Simulation summary

According to harmonic transition-state theory on rev-vdW-DF2, the reaction cyclo[CCHCHCHCH]* → CHCHCHCHC* on Ru(0001) (remark: this method missed its lab check on barriers) has a log10 k_fwd (s⁻¹) at 200 °C of 7.0, a log10 k_fwd (s⁻¹) at 300 °C of 8.0, a log10 k_fwd (s⁻¹) at 400 °C of 8.8 and a log10(k_−1/s⁻¹), reverse step, T = 300 °C of 0.2.